## Ca₃Ga₉Pt₂ (space group C2/m, No. 12), neutral Ga vacancy (V_Ga) (5-fold site), 28-atom cell, from the pure elements
PET-MAD-S 1.6 (machine-learned potential) results
defect formation energy: 1.04 eV

## CdS₂SeZn₂ (space group R3m, No. 160), neutral Se vacancy (V_Se), 24-atom cell, from the pure elements
optB88-vdW results
remark: doubtful: it includes the strain energy of another functional's geometry
defect formation energy: 1.26 eV

## Ga7P2As5 (space group I-4m2), neutral Ga-on-P antisite, 28-atom cell, from the pure elements
MACE-MPA-0 (machine-learned potential) results
defect formation energy: 1.42 eV

## Al₂Ni₃PdZr₂ (space group P3m1, No. 156), neutral Zr vacancy (V_Zr) (next to 6 Al, 7 Ni and 1 Pd), 32-atom cell, from the pure elements
optPBE-vdW results
defect formation energy: 3.89 eV

## Ge7Si (space group P21/m), neutral Si vacancy, 64-atom cell, Ge-rich
r2SCAN+SOC results
remark: doubtful: it includes the strain energy of another functional's geometry
defect formation energy: 2.89 eV

## PbS₃Sn₂ (space group P-1, No. 2), neutral Sn antisite on the Pb site (Sn_Pb), 36-atom cell, from the pure elements
LDA results
remark: doubtful: it includes the strain energy of another functional's geometry
defect formation energy: 0.02 eV

## Ge₂NbSb₂Zr (space group P4mm, No. 99), neutral Zr vacancy (V_Zr), 24-atom cell, from the pure elements
optB88-vdW results
remark: doubtful: it includes the strain energy of another functional's geometry
defect formation energy: 3.22 eV

## Al₅Ga₃N₇P (space group P3m1, No. 156), neutral Al antisite on the Ga site (Al_Ga) (site 1 of 3), 48-atom cell, from the pure elements
r²SCAN results
defect formation energy: -1.91 eV